Calculated properties

When HfZrN2 (space group R-3m) is calculated with CHGNet 0.3.0 (machine-learned potential), the volume is 12.0 A^3/atom.